{"compound": "6-coordinate surface site on α-AlF₃(01-12)", "system": "top Al atom (originally bonded to 6 F) carrying 3 hfac (the surface has 3 F fewer), 1.92 nm² slab cell", "method": "r²SCAN+rVV10", "remark": "a state may be metastable", "Bader charge on Al [e]": 2.64, "Q_Bader(ligands, total) [e]": -2.61, "displacement of the Al atom toward the vacuum [Å]": 1.63, "shortest bond length between the Al atom and the surface [Å]": 1.74, "number of bonds still linking the Al atom to the surface": 2}